molybdenum hemicarbide [No. 58] by r²SCAN → Mo–C nearest-neighbor distance 2.10 Å
monoclinic zirconium oxide, Si substitutional on Zr paired with a Sc substitutional on Zr by HSE06 → complex binding energy ((Sc_Zr–Si_Zr)⁰ formed from Sc_Zr¹⁻ + Si_Zr¹⁺, positive means attraction) 0.38 eV, complex binding energy ((Sc_Zr–Si_Zr)¹⁻ formed from Sc_Zr¹⁻ + Si_Zr⁰, positive means attraction) 0.26 eV
rhombohedral barium bismuth oxide, N substitutional on O by HSE06 (remark: further charges may be stable) → (1+/1-) defect level above the top of the valence band 0.55 eV, (1+/1-) defect level below the bottom of the conduction band 0.22 eV
CsTmS2 [No. 166], Pr substitutional on Tm, under the most favorable growth conditions for the defect by r2SCAN+rVV10 with HSE06 band edges → ΔHf (EF = E_VBM + Eg/2) 0.15 eV
BaNb2O4 [Pbcm], O vacancy, site 4d at 0.48 0.65 0.25 by DD-RSH-CAM → (0/1-) defect level above the top of the valence band 1.20 eV, (0/1-) defect level below the bottom of the conduction band 0.36 eV
alpha-aluminium oxide, O-site vacancy paired with a C substitutional on Al by HSE06 (remark: C_Al–v_O(+3) may not be converged; C_Al–v_O can rearrange into a lower defect) → complex binding energy ((C_Al–V_O)³⁺ formed from C_Al¹⁺ + V_O²⁺, positive means attraction) 0.62 eV
bismuth octaborate(001) [No. 2], outermost layer O, subsurface BiB2O3 by r²SCAN → calculated surface gap 4.03 eV
sodium hexabromorhenate(IV) [No. 148] by r2SCAN+rVV10 → electron affinity of the monolayer 4.82 eV, layer thickness between outermost atomic planes 2.99 Å, lattice strain on going from bulk to free-standing monolayer 0.0 %, basal spacing of the crystal 5.97 Å, closest interlayer contact distance 3.82 Å